Calculations on hafnium diantimonide (HfSb₂) (P4/nmm, tetragonal) with PET-OMAD-S (machine-learned potential) yield a lowest optical phonon at the zone centre (negative if imaginary) of 68.48 cm⁻¹.